ZnInGaO4 in R3m, Fe substitutional on In (FeIn), host modeled as ordered, neutral charge state, 2S = 5, 1E20 defects/cc, temperature 300 K, relaxation-time approx. | r2SCAN + T-matrix and Boltzmann transport (remark: this method missed its lab check; leaves out scattering by the defect's spin or reorientation; the real, disordered material conducts heat much less well) | phonon mean free path at 50% cumulative thermal conductivity: 160 nm